Calculations on Y₂GaAl (space group #11) with r2SCAN (remark: metallic, and in good metals electrons carry most of the heat) yield a bulk over shear modulus of 1.56, a longitudinal sound speed of 5.24 km/s, a transverse sound speed of 3.08 km/s, a mean sound speed of 3.41 km/s, a Debye temperature of 349 K and a minimum lattice thermal conductivity of 0.75 W/(m K).